Computed values

## zirconium sulfocarbide MAX phase (P6₃/mmc, No. 194), wavelength: 633, thickness: 10
DFT-PBEsol results
least plasma energy over polarisations: 2.68 eV
ratio of the second-greatest to the greatest of the three principal plasma energies: 1
reflectance at 633 nm: 49 %
plasmonic quality −ε1/ε2 at 633 nm: 0.00
lightness L*: 73
redness a*: 1

## HfZr5N6 (C2/m)
DFT-r2SCAN results
least plasma energy over polarisations: 7.55 eV
ratio of the second-greatest to the greatest of the three principal plasma energies: 0.97
share of sunlight that a flat surface absorbs: 10 %
transmittance of daylight through a film 10 nm thick: 65 %
plasmonic quality −ε1/ε2 at 633 nm: 9.63
reflectance at 633 nm: 95 %

## Sc₂ZrN₃ (C2/m, No. 12)
DFT-r2SCAN results
least plasma energy over polarisations: 5.59 eV
ratio of the second-greatest to the greatest of the three principal plasma energies: 1
share of sunlight that a flat surface absorbs: 40 %
transmittance of daylight through a film 10 nm thick: 94 %
plasmonic quality −ε1/ε2 at 633 nm: 1.05
reflectance at 633 nm: 46 %

## ordered YTe₀.₂Se₀.₈ (C2/m, No. 12), wavelength: 633, thickness: 10
r²SCAN+rVV10 results
least plasma energy over polarisations: 3.80 eV
ratio of the second-greatest to the greatest of the three principal plasma energies: 0.99
reflectance at 633 nm: 66 %
plasmonic quality −ε1/ε2 at 633 nm: 1.50
lightness L*: 75
redness a*: 4

## Ho₃InN (Pm3̄m, No. 221)
DFT-r2SCAN results
least plasma energy over polarisations: 3.31 eV
ratio of the second-greatest to the greatest of the three principal plasma energies: 1
share of sunlight that a flat surface absorbs: 52 %
transmittance of daylight through a film 10 nm thick: 19 %
plasmonic quality −ε1/ε2 at 633 nm: 0.00
reflectance at 633 nm: 56 %

## ErMn₂B₆ (Immm, No. 71), wavelength: 633, thickness: 10
DFT-r2SCAN results
least plasma energy over polarisations: 2.47 eV
ratio of the second-greatest to the greatest of the three principal plasma energies: 0.98
reflectance at 633 nm: 52 %
plasmonic quality −ε1/ε2 at 633 nm: 0.00
lightness L*: 77
redness a*: 1

## Sr₃Nb₄O₁₂ (Im3̄m, No. 229)
DFT-r2SCAN results
least plasma energy over polarisations: 3.69 eV
ratio of the second-greatest to the greatest of the three principal plasma energies: 1
share of sunlight that a flat surface absorbs: 52 %
transmittance of daylight through a film 10 nm thick: 98 %
plasmonic quality −ε1/ε2 at 633 nm: 0.00
reflectance at 633 nm: 1 %

## Sc3SiTe2 (C2/m)
DFT-r2SCAN results
least plasma energy over polarisations: 2.77 eV
ratio of the second-greatest to the greatest of the three principal plasma energies: 0.99
share of sunlight that a flat surface absorbs: 60 %
transmittance of daylight through a film 10 nm thick: 38 %
plasmonic quality −ε1/ε2 at 633 nm: 0.00
reflectance at 633 nm: 41 %